First-principles data

The (100) surface of tetragonal intermetallic V5Al3 (I-4m2) (5.5 Å thick layer) was studied in WC, where its calculated energy gap equals 0.00 eV.
rhombohedral cesium samarium sulfide (CsSmS2) (R-3m) was studied in DFT-HSE06, where its calculated energy gap equals 0.00 eV.
Within DFT-HSE06, a nanosheet of triclinic nickel tantalum fluoride (NiTa2F12) (P-1) (2L) is found to have a calculated energy gap of 6.35 eV.
The (100) surface of tetragonal intermetallic Au2Ag2SnBi (I4mm) (4.1 Å thick layer) was studied in DFT-HSE06, where its calculated energy gap equals 0.00 eV.
A (100) film of ZrNb2C2 (about 10 Å thick (on the ordered crystal's own axes), with Ge for the outermost C) was studied in DFT-PBEsol, where its calculated energy gap equals 0.00 eV.
Within r²SCAN+D3(BJ), tetragonal intermetallic TaNb9 (P4/mmm) is found to have a calculated energy gap of 0.00 eV.
monoclinic barium strontium tin oxide (BaSrSn3O8) (Cm) was studied in DFT-r2SCAN, where its calculated energy gap equals 2.81 eV.
The (100) surface of tetragonal AgBGeO4 (I-4) (4.9 Å thick layer) was studied in DFT-HSE06, where its calculated energy gap equals 3.86 eV.
Within DFT-HSE06, monoclinic platinum germanide (Pt5Ge) (C2/m) is found to have a calculated energy gap of 0.00 eV.
The (10-10) surface of rhombohedral intermetallic Nb3V3Pt2 (R32) (10.1 Å thick layer) was studied in vdW-DF, where its calculated energy gap equals 0.00 eV.
Within HSEsol, monoclinic barium nickel silicide (BaNiSi2) (P2_1/m) is found to have a calculated energy gap of 0.00 eV.
The (110) surface of GaSnBi (I4mm) (12.2 Å film) was studied in HISS+SOC, where its calculated energy gap equals 0.00 eV.
Within DFT-HSE06, orthorhombic intermetallic CaAg2Sn2 (Fmmm) is found to have a calculated energy gap of 0.00 eV.
Within DFT (LDA), orthorhombic vanadium molybdenum silicide (VMoSi4) (Cmme) is found to have a calculated energy gap of 0.00 eV.
A nanosheet of rhombohedral boron monoselenide (R3m) (2L) was studied in HSE06+D3, where its calculated energy gap equals 3.28 eV.
Within DFT-PBEsol, a (010)-oriented film of lithium thallium chloride (Li2TlCl3) (~8 Å thick, indexed on the ordered crystal's axes, outermost Tl replaced by Rb) is found to have a calculated energy gap of 4.12 eV.